Computed values

DFT-r2SCAN gives CaRuBi2O8 in P2/m an average DOS within approximately ±0.4 eV of the Fermi level of 0.436 states/eV per atom.

DFT-HSE06 gives neutral N in an interstitial position (N_{i}) in Mo2TaW in Imm2 (relative to the pure elements, supercell of 36 atoms) (remark: doubtful: it includes the strain energy of another functional's geometry) a formation energy E_f of -0.09 eV.